1. fifth transition state in the aqueous cleavage of the Si-Si bond of SiHF2-SiH3 (a cluster model of silicon) by NH2O⁻, 3 further explicit waters, etchant at 1 mol/L, associative path; at this point: H transfer: ωB97M-V/SMD//B3LYP-D4 intrinsic atomic orbital charge on the central Si 1.72 e, intrinsic atomic orbital charge on the leaving Si -0.06 e